Computed values

formula, functional, remark, electron barrier [eV], hole barrier [eV]
lanthanum dicarbide on top of germanium(100), r²SCAN with HSE06 band edges, this method failed its lab check, 0.37, 0.28
"calcium monosilicide on top of silicon(110), with N segregation", r²SCAN with HSE06 band edges, this method failed its lab check, 0.73, 0.39
platinum ditelluride on top of 4H-SiC(0001), r²SCAN with HSE06 band edges, this method failed its lab check, 0.99, 2.15
"palladium monosilicide on top of silicon(111), with B segregation", r²SCAN with HSE06 band edges, this method failed its lab check, 0.96, 0.16
"Y3Si5 on top of silicon(111), with Ba segregation", r²SCAN with HSE06 band edges, this method failed its lab check, 0.50, 0.62
diyttrium carbide on top of c-BN(110), r²SCAN with HSE06 band edges, this method failed its lab check, 2.50, 3.28
thulium on top of gallium phosphide (100), r²SCAN with HSE06 band edges, this method failed a lab check: a barrier's change between two contacts on one III–V crystal; this method failed a lab check: a barrier's change between two nitrides or other such compounds on Si or Ge; 4f levels left out, 1.01, 1.22
copper dialuminide on top of CdZnTe2(001), r²SCAN with HSE06 band edges, this method failed its lab check, 0.22, 1.25